According to DFT (LDA), Al1 C1 Zr2 (P6_3/mmc) (using the Ti2AlC cell parameters) has a calculated band-gap energy of 0.00 eV.

At the PET-OMAD-S (machine-learned potential) level, Si8C7Ge (Pm) (-0.5% biaxial strain in the (001) plane) shows a cell volume per atom of 11.3 Å3/atom.

At the r2SCAN+rVV10 level, Nb1 Se2 Te2 W1 (P3m1) ((0001) biaxial strain, ε = +3%) shows a calculated band-gap energy of 0.00 eV.

According to DFT-PBEsol, In2 N2 Sr3 Zr3 (P-4m2) ((001) biaxial strain, ε = +1.2%) has an average DOS within approximately ±0.2 eV of the Fermi level of 0.603 states/eV per atom, a strain energy of 3.095 meV per atom and a mean in-plane normal stress in the tension-positive convention of 1.830 GPa.

At the PET-OMat-S (machine-learned potential) level, In2 N1 P1 (P-6m2) (remark: doubtful: it includes the strain energy of another functional's geometry) shows a heat of formation of 0.69 eV atom⁻¹.

According to DFT-PBE, HfPdTi (Pnma) (at 10 GPa) has an average DOS within approximately ±0.4 eV of the Fermi level of 1.096 states/eV per atom.

According to WC, C5 Nb1 Ta3 W1 (Imm2) has an average DOS within approximately ±0.2 eV of the Fermi level of 0.376 states/eV per atom.

At the DFT-PBEsol level, Cd2 Se1 Te1 (R3m) shows a C33 of 73.88 GPa, a C44 of 12.47 GPa, a VRH Poisson's ratio of 0.357, a longitudinal sound speed in the polycrystalline material of 3.373 km s⁻¹, a S-wave velocity of the polycrystalline material of 1.591 km s⁻¹ and a θ_D from elastic constants of 169.4 K.

According to PET-MAD-S 1.6 (machine-learned potential), Ge1 Si1 Ti1 W1 (Pmm2) (remark: without LO-TO splitting) has a highest optical phonon frequency at Γ of 387 cm-1.

At the WC level, rock-salt PbTe (Fm-3m) (+0.5% biaxial strain in the (001) plane) shows a calculated direct band gap of 0.658 eV. In experiments on unstrained PbTe (rocksalt, Fm-3m), the smallest direct gap is 0.32 eV (300 K).

At the DFT (LDA) level, NbSeTe (P3m1) (remark: doubtful: it includes the strain energy of another functional's geometry) shows a heat of formation of -0.68 eV atom⁻¹.

According to WC, cristobalite-type BPO4 has a heat of formation of -2.34 eV atom⁻¹.